First-principles data

Compound & Case & Theory & Remark & Log10 of the net rate per site in s⁻¹, ignoring competing reactions (150 °C) & Log10 of the net rate per site in s⁻¹, ignoring competing reactions (250 °C) & Log10 of the net rate per site in s⁻¹, ignoring competing reactions (350 °C) \\
\hline
a-SiO2 with an OH site density of 4.1 sites/nm² & reaction O-H* + Hf(OtBu)4 → O-Hf(OtBu)3* + tBuOH (Hf(OtBu)4 = tetrakis(tert-butoxo)hafnium) at a full inhibitor layer of trimethoxy(propyl)silane (bound by Si(nPr)(OMe)3 + H* → SiC5H13O2* + CH4O; 2.8 per nm²), less one molecule per cell,, 1.45 nm² slab cell, gas phase at 10 Pa & transition-state theory on r2SCAN+rVV10 & not checked against measurements; crowded by its periodic images; one patch of a glass that a learned potential made; the slab has a lower form; with estimated vibrations & -15.3 & -14.1 & -13.3 \\
a-Si3N4 slab terminated by NH2 (4.3 nm⁻²) and NH (4.3 nm⁻²) & reaction [C5HF6O2]* + HfCp(NMe2)3 → NMe2* + [C5HF6O2]Hf(C5H5)(NMe2)2 (HfCp(NMe2)3 = (cyclopentadienyl)tris(dimethylamido)hafnium) at a full inhibitor layer of hexafluoroacetylacetone (enol) (bound by Hhfac + NH2* → C5HO2F6* + NH3; 1.7 per nm²), 1.16 nm² slab cell, gas phase at 10 Pa & transition-state theory on HSE06-D3(BJ)//r2SCAN+rVV10 & not checked against measurements; a higher saddle may lie on the way; its edge-sharing tetrahedra may be unusually reactive; one patch of a glass that a learned potential made; the slab has a lower form; with estimated vibrations & -37.9 & -31.5 & -27.1 \\
bare Ru(0001) & reaction Hf(NMe2)4 → C8H23HfN4* + H* (by C-H scission; Hf(NMe2)4 = tetrakis(dimethylamido)hafnium) at a full inhibitor layer of butylamine (bound by BuNH2 → C4H10N* + ½ H2; 2.5 per nm²), 1.57 nm² cell, gas at 10 Pa & transition-state theory on r2SCAN+rVV10 & not checked against measurements; assumes that the H is carried off; with estimated vibrations & -6.8 & -6.8 & -6.7 \\